Calculated properties

formula & case & functional & remark & ΔE‡ relative to the adsorbed reactants [eV] & transition-state energy relative to the separated reactants [eV] \\
\hline
β-Si3N4(0001) with 6.0 NH2 and 6.0 NH per nm² & reaction N-H* + SiMe2Cl2 → N-SiMe2Cl* + HCl (first ligand exchange), 1.50 nm² cell & r2SCAN+rVV10 & this method missed its lab check on barriers & 0.68 & 0.23 \\